Calculated properties

Calculations on a (110)-oriented AgFe(SO$_{4}$)$_{2}$ surface in C2/m, monoclinic (top layer O, then S and O, from the bulk band edges) with hybrid DFT (HSE06) yield an ionization potential of 9.9 eV.

Calculations on a (011)-oriented Re$_{3}$S$_{4}$Br surface in P2$_{1}$/c, monoclinic (top layer Br, then S, from the bulk band edges) with hybrid DFT (HSE06) yield an ionization potential of 6.9 eV.

Calculations on a (100)-oriented Na$_{5}$VO$_{5}$ surface in Pbcm, orthorhombic (top layer a half-occupied layer of Na$_{2}$O$_{2}$, then 2 O, from the bulk band edges) with DFT (r2SCAN) yield an ionization potential of 3.9 eV.

Calculations on a (101)-oriented ZrCuSiAs-type LaZnAsO surface (top layer As, then ZnO, from the bulk band edges) with hybrid DFT (HSE06) yield an ionization potential of 4.8 eV.

With r2SCAN+rVV10, we obtain for a (101) slab of BeHgTe₂ in I-42d (terminated by a half-occupied layer of Te over Hg, from the bulk band edges) an ionization potential of 5.6 eV.

Calculations on the (001) surface of Na3CoO3 in P-1 (ending in Na over O, from the bulk band edges) with r2SCAN+U yield an ionization potential of 3.6 eV.

With hybrid DFT (HSE06), we obtain for a (101)-oriented RhAsO$_{4}$ surface in I4$_{1}$md, tetragonal (top layer As, then O, from the bulk band edges) an ionization potential of 5.5 eV.

Calculations on a (100)-oriented potassium fluoroberyllate surface in Pnma, orthorhombic (top layer KF, then K, from the bulk band edges) with DFT (r2SCAN) yield an ionization potential of 7.9 eV.